Computed values

PBE+D3(BJ) run on CdI2-type platinum(IV) selenide, at 2 GPa finished: resistivity times mean free path, ρλ (in the basal plane) = 26.20 10⁻¹⁶ Ω m², resistivity times mean free path, ρλ (along c) = 30.57 10⁻¹⁶ Ω m²
PBEsol run on Cu1 Ru3 [P-6m2, hexagonal] finished: resistivity times mean free path, ρλ (in the basal plane) = 5.472 10⁻¹⁶ Ω m², resistivity times mean free path, ρλ (along c) = 9.489 10⁻¹⁶ Ω m²
PBE+D3(BJ) run on 1T-rhodium ditelluride finished: resistivity times mean free path, ρλ (in the basal plane) = 10.26 10⁻¹⁶ Ω m², resistivity times mean free path, ρλ (along c) = 16.86 10⁻¹⁶ Ω m²
LDA run on zirconium(IV) telluride (ZrTe2) [P-3m1, trigonal], at 6 GPa finished: resistivity times mean free path, ρλ (in the basal plane) = 15.91 10⁻¹⁶ Ω m², resistivity times mean free path, ρλ (along c) = 48.38 10⁻¹⁶ Ω m²
PBE run on NbSiC2 [P-4m2] finished: resistivity times mean free path, ρλ (in the basal plane) = 8.901 10⁻¹⁶ Ω m², resistivity times mean free path, ρλ (along c) = 13.36 10⁻¹⁶ Ω m², shear modulus (Hill average) = 47.03 GPa, Young's modulus (Hill average) = 130.1 GPa, elastic constant C11 = 323.1 GPa, elastic constant C12 = 80.96 GPa
PBEsol run on Cu2 Rh1 [P-3m1, trigonal], on the lattice of RhCo2 finished: resistivity times mean free path, ρλ (in the basal plane) = 6.670 10⁻¹⁶ Ω m², resistivity times mean free path, ρλ (along c) = 7.614 10⁻¹⁶ Ω m²
PBE run on N1 Nb1 Ta1 [P3m1, trigonal] finished: resistivity times mean free path, ρλ (in the basal plane) = 10.66 10⁻¹⁶ Ω m², resistivity times mean free path, ρλ (along c) = 9.489 10⁻¹⁶ Ω m²
PBEsol run on hcp Cd [P63/mmc] finished: resistivity times mean free path, ρλ (in the basal plane) = 12.48 10⁻¹⁶ Ω m², resistivity times mean free path, ρλ (along c) = 10.56 10⁻¹⁶ Ω m²
PBE run on D022 HfAl3 [I4/mmm] finished: resistivity times mean free path, ρλ (in the basal plane) = 15.04 10⁻¹⁶ Ω m², resistivity times mean free path, ρλ (along c) = 15.86 10⁻¹⁶ Ω m²
PBEsol run on 3R-calcium disilicide finished: resistivity times mean free path, ρλ (in the basal plane) = 39.11 10⁻¹⁶ Ω m², resistivity times mean free path, ρλ (along c) = 35.10 10⁻¹⁶ Ω m²
r²SCAN run on β-elemental tin [I4_1/amd, tetragonal], at 3 GPa finished: resistivity times mean free path, ρλ (in the basal plane) = 8.150 10⁻¹⁶ Ω m², resistivity times mean free path, ρλ (along c) = 9.108 10⁻¹⁶ Ω m²
PBE run on Ag1 Al2 Ti1 [P-6m2, hexagonal] finished: resistivity times mean free path, ρλ (in the basal plane) = 13.03 10⁻¹⁶ Ω m², resistivity times mean free path, ρλ (along c) = 39.63 10⁻¹⁶ Ω m²